Calculations on La2NiCoO6 (P2_1/c) with r2SCAN+U yield a net magnetic moment μ of 0.3 Bohr magnetons per atom. With r2SCAN+rVV10, we obtain for ScAs3S6 (P3) a net magnetic moment μ of 0.0 Bohr magnetons per atom. Calculations on IrCuSi2 (C2/c) with PBEsol yield a net magnetic moment μ of 0.0 Bohr magnetons per atom. With r2SCAN+U, we obtain for Ti6VTc3O20 (I41md) a net magnetic moment μ of 0.1 Bohr magnetons per atom. With r2SCAN, we obtain for Mn5Ge2SiB (Cmcm) a net magnetic moment μ of 1.4 Bohr magnetons per atom. With r2SCAN+rVV10, we obtain for Sc2GeSe5 (P2_1/c) a net magnetic moment μ of 0.0 Bohr magnetons per atom. Calculations on ScW2N5 (C2/c) with r2SCAN yield a net magnetic moment μ of 0.0 Bohr magnetons per atom. Calculations on HfSnO3 (R-3) with r2SCAN+rVV10 yield a net magnetic moment μ of 0.0 Bohr magnetons per atom.